Relaxed structures from a DFT study of Co (Fm-3m); in tension along [110]

They can include metastable forms, forms that only their symmetry keeps from distorting, and reference structures, such as a clean host or a free molecule. Many lattices were held, and may come from another functional.

The crystal (Co, net moment 1.6 μB), relaxed in PBEsol with its tensile strain held at 1% and its other strains free:
{"group": "Immm", "cell": {"a": 2.453, "b": 2.477, "c": 3.447}, "sites": [["Co", "2a", 0, 0, 0]]}

The crystal (Co, net moment 1.6 μB), relaxed in PBEsol with its tensile strain held at 2.5% and its other strains free:
{"group": "Immm", "cell": {"a": 2.456, "b": 2.514, "c": 3.414}, "sites": [["Co", "2a", 0, 0, 0]]}

The crystal (Co, net moment 1.6 μB), relaxed in PBEsol with its tensile strain held at 5% and its other strains free:
{"group": "Immm", "cell": {"a": 2.464, "b": 2.575, "c": 3.35}, "sites": [["Co", "2a", 0, 0, 0]]}

The crystal (Co, net moment 1.6 μB), relaxed in PBEsol with its tensile strain held at 7.5% and its other strains free:
{"group": "Immm", "cell": {"a": 2.479, "b": 2.636, "c": 3.274}, "sites": [["Co", "2a", 0, 0, 0]]}

The crystal (Co, net moment 1.6 μB), relaxed in PBEsol with its tensile strain held at 10% and its other strains free:
{"group": "Immm", "cell": {"a": 2.503, "b": 2.698, "c": 3.18}, "sites": [["Co", "2a", 0, 0, 0]]}

The crystal (Co, net moment 1.7 μB), relaxed in PBEsol with its tensile strain held at 12.5% and its other strains free:
{"group": "Immm", "cell": {"a": 2.538, "b": 2.759, "c": 3.057}, "sites": [["Co", "2a", 0, 0, 0]]}

The crystal (Co, net moment 1.6 μB), relaxed in PBEsol with its tensile strain held at 6.25% and its other strains free:
{"group": "Immm", "cell": {"a": 2.471, "b": 2.606, "c": 3.312}, "sites": [["Co", "2a", 0, 0, 0]]}

The crystal (Co, net moment 1.6 μB), relaxed in PBEsol with its tensile strain held at 8.61% and its other strains free:
{"group": "Immm", "cell": {"a": 2.488, "b": 2.663, "c": 3.233}, "sites": [["Co", "2a", 0, 0, 0]]}

The crystal (Co, net moment 1.8 μB), relaxed in r2SCAN with its tensile strain held at 1% and its other strains free:
{"group": "Immm", "cell": {"a": 2.487, "b": 2.507, "c": 3.486}, "sites": [["Co", "2a", 0, 0, 0]]}

The crystal (Co, net moment 1.9 μB), relaxed in r2SCAN with its tensile strain held at 2.5% and its other strains free:
{"group": "Immm", "cell": {"a": 2.493, "b": 2.545, "c": 3.447}, "sites": [["Co", "2a", 0, 0, 0]]}

The crystal (Co, net moment 1.9 μB), relaxed in r2SCAN with its tensile strain held at 5% and its other strains free:
{"group": "Immm", "cell": {"a": 2.504, "b": 2.607, "c": 3.377}, "sites": [["Co", "2a", 0, 0, 0]]}

The crystal (Co, net moment 1.9 μB), relaxed in r2SCAN with its tensile strain held at 7.5% and its other strains free:
{"group": "Immm", "cell": {"a": 2.518, "b": 2.669, "c": 3.289}, "sites": [["Co", "2a", 0, 0, 0]]}

The crystal (Co, net moment 1.9 μB), relaxed in r2SCAN with its tensile strain held at 6.25% and its other strains free:
{"group": "Immm", "cell": {"a": 2.511, "b": 2.638, "c": 3.334}, "sites": [["Co", "2a", 0, 0, 0]]}

The crystal (Co, net moment 1.9 μB), relaxed in r2SCAN with its tensile strain held at 6.88% and its other strains free:
{"group": "Immm", "cell": {"a": 2.515, "b": 2.653, "c": 3.311}, "sites": [["Co", "2a", 0, 0, 0]]}

The crystal (Co, net moment 1.7 μB), relaxed in RPBE with its tensile strain held at 1% and its other strains free:
{"group": "Immm", "cell": {"a": 2.515, "b": 2.539, "c": 3.534}, "sites": [["Co", "2a", 0, 0, 0]]}

The crystal (Co, net moment 1.7 μB), relaxed in RPBE with its tensile strain held at 2.5% and its other strains free:
{"group": "Immm", "cell": {"a": 2.518, "b": 2.577, "c": 3.499}, "sites": [["Co", "2a", 0, 0, 0]]}

The crystal (Co, net moment 1.7 μB), relaxed in RPBE with its tensile strain held at 5% and its other strains free:
{"group": "Immm", "cell": {"a": 2.53, "b": 2.64, "c": 3.429}, "sites": [["Co", "2a", 0, 0, 0]]}

The crystal (Co, net moment 1.7 μB), relaxed in RPBE with its tensile strain held at 10% and its other strains free:
{"group": "Immm", "cell": {"a": 2.594, "b": 2.766, "c": 3.208}, "sites": [["Co", "2a", 0, 0, 0]]}

The crystal (Co, net moment 1.7 μB), relaxed in RPBE with its tensile strain held at 6.25% and its other strains free:
{"group": "Immm", "cell": {"a": 2.543, "b": 2.671, "c": 3.379}, "sites": [["Co", "2a", 0, 0, 0]]}

The crystal (Co, net moment 1.7 μB), relaxed in RPBE with its tensile strain held at 8.75% and its other strains free:
{"group": "Immm", "cell": {"a": 2.573, "b": 2.734, "c": 3.272}, "sites": [["Co", "2a", 0, 0, 0]]}

The crystal (Co, net moment 1.7 μB), relaxed in RPBE with its tensile strain held at 8.12% and its other strains free:
{"group": "Immm", "cell": {"a": 2.565, "b": 2.718, "c": 3.3}, "sites": [["Co", "2a", 0, 0, 0]]}

The crystal (Co, net moment 1.7 μB), relaxed in RPBE with its tensile strain held at 7.5% and its other strains free:
{"group": "Immm", "cell": {"a": 2.557, "b": 2.703, "c": 3.326}, "sites": [["Co", "2a", 0, 0, 0]]}

The crystal (Co, net moment 1.7 μB), relaxed in RPBE with its tensile strain held at 6.83% and its other strains free:
{"group": "Immm", "cell": {"a": 2.549, "b": 2.686, "c": 3.355}, "sites": [["Co", "2a", 0, 0, 0]]}
